## CaMg4Te5 (space group C2/m, monoclinic)
r2SCAN+rVV10 results
first-stage gravimetric tellurium release capacity: 65.8 %